Simulation summary

α-cristobalite SiO2(101) with a single-silanol density of 4.9 nm⁻², band of the Zn-O stretch of OH bonded to Zn (mixed with the Zn-O stretch of O bonded to Si and Zn; motion of the slab's own bonds; one mode per cell) at the reacting site before the step Zn-O-H* + Hf(NMe2)4 → Zn-O-Hf(NMe2)3* + HNMe2 (earlier: ZnMe2 binds at O-H and loses Me as CH4, then H2O replaces the grafted group's Me with OH, releasing CH4), computational cell 1.6 nm² in area; rev-vdW-DF2 (remark: such values missed their lab check in r2SCAN+rVV10; less sure, as it couples to atoms that were held); wave number (harmonic): 649 1/cm
clean Ge(100)-p(2×2) with buckled dimers, band of the C-H stretch of CH3 bonded to N (the 2nd highest in wavenumber of 3 such; 2 modes per cell) at the reacting site after the step Hf(NMe2)4 → Hf(NMe2)3* + NMe2*, computational cell 1.3 nm² in area; rev-vdW-DF2 (remark: the product may have lower forms); intensity-weighted average harmonic wavenumber: 2810 1/cm
H–Si(100)(2×1) with one Si–H bond per dimer atom, band of the umbrella of CH3 bonded to O (mixed with the antisymmetric deformation of CH3 bonded to C; antisymmetric deformation of CH3 bonded to O; one mode per cell) at the reacting site after the step Si-H* + Hf(MeCp)2Me(OMe) → Si-Hf(MeCp)2(OMe)* + CH4, computational cell 1.2 nm² in area; r2SCAN+rVV10 (remark: the product may have lower forms); wave number (harmonic): 1461 1/cm
a-InGaZnO4 (6.9 OH/nm²), band of the Si-O stretch of O bonded to Ga and Si (one mode per cell) at the reacting site before the step O-H* + O-SiH2(NEt2)* → (O)2SiH2* + HNEt2 (earlier: SiH2(NEt2)2 binds at O-H and loses NEt2 as HNEt2), computational cell 1.2 nm² in area; r2SCAN+rVV10 (remark: such values missed their lab check in r2SCAN+rVV10; one small patch, and a learned potential made the glass); wave number (harmonic): 976 1/cm; harmonic band position after H → D exchange: 961 1/cm
β-Si3N4(0001) with 6.0 NH2 and 6.0 NH per nm², band of the rock of CH3 bonded to N (the 3rd highest in wavenumber of 3 such; 2 modes per cell) at the reacting site after the step N-Hf(NH2)(NMe2)2* + NH3 → N-Hf(NH2)2(NMe2)* + HNMe2 (earlier: Hf(NMe2)4 binds at N-H and loses NMe2 as HNMe2, then NH3 replaces the grafted group's NMe2 with NH2, releasing HNMe2), 1.5 nm² cell; PBEsol (remark: such values missed their lab check in r2SCAN+rVV10; another conformer than in r2SCAN+rVV10; the product may have lower forms); intensity-weighted average harmonic wavenumber: 1041 1/cm
m-hafnium(IV) oxide, defect pair of Mg replacing Hf and S replacing O (Mg(Hf)–S(O)), charge +2, at a 3-fold site of O, C1 symmetry, local vibrational mode: the 2nd highest of 2, mainly a stretch of O-S; RPBE at r2SCAN's lattice (remark: its lab check passed, but had no case like this; may lie within the host's longitudinal optical band); wave number within the harmonic approximation: 808 1/cm
wurtzite gallium mononitride, defect pair of B replacing Ga and Sn replacing Ga (B(Ga)–Sn(Ga)), charge +1, C1 symmetry, local vibrational mode: the 3rd highest of 7; HSE06 at r2SCAN's lattice (remark: may lie within the host's longitudinal optical band); wave number within the harmonic approximation: 768 1/cm